Calculated properties

(11$\bar{1}$)-oriented SnTe$_{5}$ surface (space group P2/m, #10)
functional: r2SCAN
electron work function: 4.89 eV